Computed values

* the reaction cyclo[C(CH(CH3)2)CHCH2C(CH3)CHCH]* → cymene* + H* on Ru(10-11), cymene: p-cymene: optB88-vdW//rev-vdW-DF2 (remark: not checked against measurements) reaction energy (each species adsorbed separately) -0.69 eV
* Si(110) covered by a monolayer of hydrogen (one atom bound to each uppermost Si), reaction Si-H* + BCl3 → Si-BCl2* + HCl, 1.25 nm² surface unit cell: r2SCAN+rVV10 (remark: not checked against measurements) reaction energy (from the separated reactants to the adsorbed products) 0.69 eV, reaction energy (from the separated reactants to the separated products) 0.84 eV, desorption energy of the gaseous product 0.15 eV
* Br transfer from adsorbed SiBrCl to the Si/Ti-terminated C54-TiSi2(131) surface (unit cell with a < b < c) to give SiCl* and Br*: rev-vdW-DF2 (remark: not checked against measurements) reaction energy (each species adsorbed separately) -0.15 eV
* amorphous HfO2 with 6.7 OH per nm², reaction Hf(NMe2)4 → HfC8H24N4(H)* (in which the surface's O-H bond parts, with what it took from the surface in brackets; Hf(NMe2)4 = tetrakis(dimethylamido)hafnium) at a full inhibitor layer of methoxytrimethylsilane (bound by SiMe3(OMe) + H* → SiC3H9* + CH4O; 2.5 per nm²), 1.19 nm² cell: HSE06-D3(BJ)//r2SCAN+rVV10 (remark: not checked against measurements; a product has no bond to the surface, and might desorb; one patch of a glass that a learned potential made) reaction energy (from the separated reactants to the adsorbed products) -0.82 eV
* the reaction Hdmap* → dmap* + H* on Si-terminated NiSi2(111), Hdmap: 1-dimethylamino-2-propanol, dmap: 1-dimethylamino-2-propoxide: RPBE//rev-vdW-DF2 (remark: not checked against measurements) reaction energy (each species adsorbed separately) -0.86 eV
* H-transfer step from adsorbed CH2CHC to the Mo(110) surface, CH2CHC* → CHCHC* + H*: rev-vdW-DF2 (remark: not checked against measurements) reaction energy (each species adsorbed separately) -0.47 eV
* amorphous Si4O5N2, reaction Si-O + NH3 → Si-NH2 + H-O of one molecule with one Si-O bond, lowest found in a search over such bonds: PBE0-D3(BJ) on r2SCAN+rVV10 geometries (remark: the same calculation in r2SCAN+rVV10 missed its lab check on reaction energies; a learned potential made the glass) reaction energy (from the free gas and the empty glass, negative if favourable) -0.76 eV
* *CH3N(CH3)CHCN(CH3)CH3 + *O → *CH3N(CH2)CHCN(CH3)CH3 + *OH on Co(0001): RPBE//rev-vdW-DF2 (remark: not checked against measurements) reaction energy (each species adsorbed separately) 0.37 eV
* *CH3CH(CH3)N + *O → *CH3C(CH3)N + *OH on Cu(111): RPBE//rev-vdW-DF2 (remark: not checked against measurements) reaction energy (each species adsorbed separately) -0.61 eV
* the reaction SiCl* + H* → HCl* + Si* on Si-terminated ZrSi2(021) (axes c < a < b): r2SCAN+rVV10//rev-vdW-DF2 (remark: not checked against measurements) reaction energy (each species adsorbed separately) 1.77 eV
* hydroxylated rutile SnO2(110), with 4.7 terminal OH and 4.7 bridging OH per nm², reaction O-H* + SiMe3(NMe2) → O-SiMe3* + HNMe2 (SiMe3(NMe2) = (dimethylamino)trimethylsilane), 1.29 nm² surface unit cell: rev-vdW-DF2//r2SCAN+rVV10 (remark: not checked against measurements; sensitive to the slab's thickness) reaction energy (from the separated reactants to the adsorbed products) -0.72 eV, reaction energy (from the separated reactants to the separated products) -0.22 eV, reaction energy (from the separated reactants to the separated products, with the surface annealed) -0.69 eV, desorption energy of the gaseous product 0.49 eV
* OH- and NH-terminated β-Si3N4(0001) (6.0 OH/nm², 6.0 NH/nm²), reaction MoF6 → MoF5* + F* (opening one of the surface's Si-N bonds), 1.50 nm² surface unit cell: r2SCAN+rVV10 (remark: not checked against measurements; other bonds change too; the slab has a lower form) reaction energy (from the separated reactants to the adsorbed products) 0.74 eV
* breakdown of CHCHCHCCH already adsorbed on Hf/N-terminated HfN(100) into CHCHCH* and CHC*: RPBE//rev-vdW-DF2 (remark: not checked against measurements; the program warned about an electronic state) reaction energy (each species adsorbed separately) 0.47 eV
* non-crystalline SiO2 with 4.1 surface OH per nm², reaction O-H* + O-InMe2* → (O)2InMe* + CH4 (later ligand exchange; following O-H* + InMe3 → O-InMe2* + CH4; the grafted In is bonded to one O of the surface), surface cell area 1.45 nm²: HSE06-D3(BJ)//r2SCAN+rVV10 (remark: not checked against measurements; one patch of a glass that a learned potential made) reaction energy (to the separated products) -0.04 eV, reaction energy (to the adsorbed products, before desorption) 0.11 eV
* formation of MoO2(NH2)Br2* and H* from MoO2(NH3)Br2* on the Mo/N-terminated β-Mo2N(001) slab: r2SCAN+rVV10//rev-vdW-DF2 (remark: this method puts whole depositions too far uphill) reaction energy (each species adsorbed separately) 0.29 eV
* reaction Si(CH3)2(OC(CF3)(CHC(CF3)(O)))* → hfac* + Si(CH3)2* on Ir(111), hfac: hexafluoroacetylacetonate: rev-vdW-DF2 (remark: not checked against measurements) reaction energy (each species adsorbed separately) 0.29 eV
* reaction TiCpCl3* + H* → TiCpCl2* + HCl* on Al-terminated Al3Ti(110): RPBE//rev-vdW-DF2 (remark: this method puts whole depositions too far uphill) reaction energy (each species adsorbed separately) 0.65 eV
* Al(CH3)2* + ScCl3* → Al(CH3)2Cl* + ScCl2* step on the (111) surface of Al3Sc with mixed Al/Sc termination: r2SCAN+rVV10//rev-vdW-DF2 (remark: this method puts whole depositions too far uphill) reaction energy (each species adsorbed separately) 0.86 eV
* elementary step CH3NC(CH2)NCH2* → CH3NCCH2* + CH2N* on Si-terminated RhSi(011) in the MnP structure (b < a < c setting): r2SCAN+rVV10//rev-vdW-DF2 (remark: not checked against measurements) reaction energy (each species adsorbed separately) 0.05 eV
* the reaction CH3N(CH3)CH2CH2NCH3* → CH3N(CH3)CH2CH2NCH2* + H* on Si-terminated CoSi2(111): r2SCAN+rVV10//rev-vdW-DF2 (remark: not checked against measurements) reaction energy (each species adsorbed separately) 0.35 eV
* dissociation of adsorbed NO into adsorbed N and O on Rh(111): rev-vdW-DF2 (remark: not checked against measurements) reaction energy (each species adsorbed separately) -0.97 eV
* reaction Al(CH3)(Cp)* → Al(Cp)* + CH3* on Al/Ir-terminated IrAl(110): optB88-vdW//rev-vdW-DF2 (remark: this method puts whole depositions too far uphill) reaction energy (each species adsorbed separately) 0.33 eV
* splitting of C2H4* into 2 CH2* on the silicon-terminated (210) plane of TiSi (b the shortest axis, a the longest): r2SCAN+rVV10//rev-vdW-DF2 (remark: not checked against measurements) reaction energy (each species adsorbed separately) -0.36 eV
* reaction H2* → 2 H* on Al-terminated θ-CuAl2(001) precovered with 9.6 Cl per nm², 1.46 nm² surface supercell: optB88-vdW//rev-vdW-DF2 (remark: not checked against measurements; the surface itself rearranges; the layer has a lower arrangement that the search missed; may include a further rebuilding of the surface) reaction energy (each species adsorbed separately) -0.42 eV
* the reaction Mo(CO)4* → Mo(CO)3* + CO* on Si-terminated Mo3Si(110): rev-vdW-DF2 (remark: this method puts whole depositions too far uphill) reaction energy (each species adsorbed separately) -0.82 eV
* bare TiN(100) slab, reaction [CH3S]* + Ru(tmm)(CO)3 → [CH3S]Ru(tmm)(CO)2* + CO (Ru(tmm)(CO)3 = tricarbonyl(trimethylenemethane)ruthenium) at a full inhibitor layer of methanethiol (bound by MeSH → CH3S* + ½ H2; 6.2 per nm²), less one molecule per cell,, 1.78 nm² surface unit cell: rev-vdW-DF2//r2SCAN+rVV10 (remark: not checked against measurements) reaction energy (from the separated reactants to the adsorbed products) 1.53 eV, reaction energy (from the separated reactants to the separated products) 1.34 eV
* the reaction AlClF* → AlCl* + F* on Al-terminated Al3Ta(110): rev-vdW-DF2 (remark: this method puts whole depositions too far uphill) reaction energy (each species adsorbed separately) 0.66 eV
* amorphous SiO2 with one OH group to six Si (modelled as Si36O75H6), reaction Si-OH + HF → Si-F + H2O of one molecule with one Si-OH bond, at one 1.61 Å bond picked as typical, with the attacked Si bonded to 4 O, and the leaving O to 1 H and 1 Si at an angle of 119° to the bond: r2SCAN+rVV10 (remark: this method missed its lab check on reaction energies; the glass is a bond-switching model) reaction energy (from the free gas and the empty glass, with the by-product removed to the gas, negative if favourable) -0.28 eV
* reaction Ta((CH3)3CN)(NH)* → Ta((CH3)3CN)N* + H* on N-terminated ε-TaN(10-11): rev-vdW-DF2 (remark: this method puts whole depositions too far uphill) reaction energy (each species adsorbed separately) -0.77 eV
* reaction NiO(EtCp)* → Ni(EtCp)* + O* on Ni(111): optB88-vdW//rev-vdW-DF2 (remark: this method puts whole depositions too far uphill) reaction energy (each species adsorbed separately) -0.17 eV
* hydrogenated a-Si containing 10 atomic percent hydrogen (represented by H12Si108), reaction Si-Si + HF → Si-F + H-Si of one molecule with one Si-Si bond, single site chosen for low TS energy: bond length 2.49 Å, attacked Si bound to 4 Si, leaving Si bound to 4 Si at 82°, 111° and 132° to the reacting bond: r2SCAN+rVV10 (remark: this method missed its lab check on reaction energies; a learned potential made the glass; some cells of the glass have a lower form) reaction energy (from the free gas and the empty glass, negative if favourable) -1.66 eV
* GaAs(110), with one OH on each top Ga and one H on each top As, etch step *Ga + *OH + HI(g) → *Ga-I + H2O(g) (HI turning OH into H2O), 1.35 nm² cell: ωB97M-V//r2SCAN+rVV10 (remark: not checked against measurements; the surface is metastable, as it has a lower form) reaction energy (from the separated reactants to the separated products) -1.08 eV, reaction energy (from the separated reactants to the adsorbed products, before desorption) -1.59 eV, desorption energy of the gaseous product 0.52 eV